Computed values

compound; space group; system; method; remark; density of states within about 0.2 eV of the Fermi level [states/eV per atom]
PdAuSn₈ (010) surface; C222, No. 21; 5.8 Å film; PBE; doubtful; 0.200